| Crystal | Space group | System | Method | Remark | Result |
|---|---|---|---|---|---|
| monoclinic MoCrSb₄ | #8 | ε_biax = +2.4% in the (001) plane | HSE06 | - | density of states within about 0.4 eV of the Fermi level 0.318 states/eV per atom; largest spin moment on one atom 3.582 μB |
| Cu3CdHfO6 | R3m | - | PBEsol | - | density of states within about 0.4 eV of the Fermi level 0.803 states/eV per atom; spin polarisation near the Fermi level -26.71 %; largest spin moment on one atom 0.517 μB |
| cubic SrPtAl | #198 | - | BEEF-vdW | - | density of states within about 0.4 eV of the Fermi level 0.519 states/eV per atom |
| trigonal Ti₃TaAl₂N₂ | #164 | -1.5% uniaxial strain parallel to [11-20] | rSCAN | - | density of states within about 0.4 eV of the Fermi level 0.364 states/eV per atom |
| trigonal InBi₄Se₇ | #164 | ε_biax = +2% in the (0001) plane | r²SCAN+rVV10 | doubtful: the average over energy may be far from the value at the Fermi level itself, and can even change the other way | density of states within about 0.4 eV of the Fermi level 0.245 states/eV per atom |
| orthorhombic Fe₆In₂SnPb₃ | #44 | at a pressure of 9 GPa | LDA | not the ground state | density of states within about 0.4 eV of the Fermi level 0.779 states/eV per atom; spin polarisation near the Fermi level -42.03 %; largest spin moment on one atom 1.893 μB |
| CoAu2Cu3Sn6 | P3m1 | - | v2-sregTM | - | density of states within about 0.4 eV of the Fermi level 0.431 states/eV per atom |
| Ta5Nb5Mn2 | Pmmm | - | PBEsol | - | density of states within about 0.4 eV of the Fermi level 1.028 states/eV per atom |
| rhombohedral LuPo | #166 | - | TM | - | density of states within about 0.4 eV of the Fermi level 0.591 states/eV per atom |
| rhombohedral Ba₄Pd₄Li₃CdZn₄ | #160 | - | r2SCAN | - | density of states within about 0.4 eV of the Fermi level 0.523 states/eV per atom; shear modulus (Hill average) 13.69 GPa; Young's modulus (Hill average) 36.80 GPa; elastic constant C11 74.29 GPa; elastic constant C12 41.17 GPa; elastic constant C13 23.40 GPa |
| Nb8Ru3Zn | P4/mmm | - | PBEsol | - | density of states within about 0.4 eV of the Fermi level 0.832 states/eV per atom; shear modulus (Hill average) 55.99 GPa; Young's modulus (Hill average) 154.5 GPa; elastic constant C11 275.7 GPa; elastic constant C12 229.6 GPa; elastic constant C13 153.3 GPa |
| monoclinic Hf₂CoNiSi₂Ge₂ | #6 | Pm-ordered, unlike-pair fraction 75% | optPBE-vdW | - | density of states within about 0.4 eV of the Fermi level 0.423 states/eV per atom |